Compound; Space group; Functional; Result
CrGaO6Te; P42nm; HSE06 hybrid DFT; "calculated smallest direct gap 3.74 eV; calculated E_gap with SO coupling 3.58 eV"
Al5Fe; I4/mcm; r2SCAN meta-GGA; energy cost of the most favourable interchange of two atoms of different species 1.09 eV
In5RuY; P4/mmm; r2SCAN meta-GGA; net magnetization 0.0 μB per atom
AgCuGeHgS4; I-4; r2SCAN meta-GGA; net magnetization 0.0 μB per atom